Calculated properties

formula, symmetry, method, remark, highest-frequency Γ mode without LO–TO splitting [1/cm]
ordered Sc₀.₁₂₅Al₀.₈₇₅N, "Pm, #6", PBE, without LO-TO splitting, 792